Computed values

RbCdI₃ [P6₃mc] was studied in PBEsol, where its volume per atom equals 41 A^3/atom.